Calculated properties

[r²SCAN+rVV10] NbNi3 in P63/mmc: electronic DOS in a window of about ±0.2 eV centered on the Fermi energy = 0.531 states/eV per atom
[r²SCAN] Fe2Co5Ge(100) surface in Pbam, 4.9 Å thin film: specific surface energy = 2.13 J/m2
[r²SCAN] Pd15SeTe16 in P-3m1: electronic DOS in a window of about ±0.4 eV centered on the Fermi energy = 0.521 states/eV per atom
[HSE] SrTa2O6 in Pnma, arsenic substitutional on oxygen (site 2 of 4), sublattice concentration 1/24: theoretical electronic gap between occupied and empty levels = 1.581 eV, M_tot per cell = 1 μ_B, largest single-site spin moment (m_max) = 0.404 μ_B
[GGA-PBEsol] CaMg4La5 in P4/mmm, (110) surface, 8.3 Å film (remark: doubtful): electronic DOS in a window of about ±0.2 eV centered on the Fermi energy = 1.249 states/eV per atom
[r²SCAN] LaCuGe2 in Cmcm, (001) surface, 6.3 Å film: electronic DOS in a window of about ±0.2 eV centered on the Fermi energy = 0.655 states/eV per atom
[GGA-PBEsol] CdHgZn3S5 in Pm: mean bond length at the Hg site for 4-fold coordination = 2.509 angstrom, mean bond length at the Cd site for 4-fold coordination = 2.488 angstrom
[rSCAN] Ca5Ge3 in I4/mcm, antimony substitutional on germanium (8-fold site), sublattice concentration 1/12: electronic DOS in a window of about ±0.4 eV centered on the Fermi energy = 0.301 states/eV per atom
[GFN1-xTB (tight binding)] Ge2Si2C in Cm, neutral vacant carbon site (site 1 of 2), 50-atom supercell: electronic DOS in a window of about ±0.4 eV centered on the Fermi energy = 0.184 states/eV per atom
[r²SCAN] MgPb2SnSe4 in P-1, neutral vacant selenium site (next to 2 Mg, 3 Pb and 1 Sn), 32-atom supercell: theoretical widest band gap in the vicinity of the Fermi level = 0.606 eV, theoretical electronic gap between occupied and empty levels = 0.606 eV
[r²SCAN+SOC] Hf2Nb4CN5 in P3m1, neutral vacant niobium site (site 4 of 4), 48-site supercell, all Δμ = 0 relative to the elemental phases (remark: doubtful: it includes the strain energy of another functional's geometry): E_form = 2.61 eV
[HSE] In3Al2As4Sb in Imm2, (010) surface, 4.3 Å film: specific surface energy = 0.48 J/m2
[HSE] CdInAsS in R3m, copper substitutional on cadmium, sublattice concentration 1/7: theoretical widest band gap in the vicinity of the Fermi level = 0.827 eV, theoretical electronic gap between occupied and empty levels = 0.000 eV
[TASK] GaAl2Te3 in C2/m, 2D form, thickness of 2 layers: E_vac − E_CBM = 2.68 eV
[rVV10] ZrTiVSe6 in Cm: formation energy referenced to the C2/m phases of Ti2VSe6 and Zr2VSe6 = 7.031 meV per atom, Poisson's ratio from the Hill-averaged bulk and shear moduli = 0.356
[HSE] LaPdGe2Si, (100) thin film, ~11 Å thick, indexed on the ordered crystal's axes: electronic DOS in a window of about ±0.2 eV centered on the Fermi energy = 0.311 states/eV per atom